{"compound": "TiSn2Se6", "space_group": "P-31m, trigonal", "method": "mBEEF", "remark": "doubtful: it includes the strain energy of another functional's geometry", "formation energy [eV per atom]": -0.50}